First-principles data

formula	symmetry	system	theory	result
Rb4CdCl6	R-3c	Cs-on-Rb substitution (Cs_{Rb}) (8-fold site), 1 in every 16 substituted	PET-MAD-S 1.6 (machine-learned potential)	substitution energy -0.06 eV
Ge2TiSiO8	Pmmm	-	HSE06	mean distance from Ti to its 6 nearest neighbours 1.926 Å
Ta2NbMo2S10	P1	I-on-S substitution (I_{S}) (site 5 of 10), 1 in every 20 substituted	HSE06+D3(BJ)	density of states within about 0.4 eV of the Fermi level 0.245 states/eV per atom
HfZr4Se7Te3	P3m1	-	r2SCAN+D3(BJ)	formation energy -1.41 eV per atom